Task: estimate the r2SCAN result for CaO4Tl2 [Cmcm, orthorhombic].
Answer: electronic contribution to the dielectric constant 6.02, lowest optical phonon frequency at Γ -47 1/cm and ω_max(Γ) with LO–TO splitting 570 1/cm

Q: What does r2SCAN+rVV10 give for Ca5Hf2N8Ta2 [P-3m1, trigonal]?
A: The heat of formation is -1.6 eV/atom.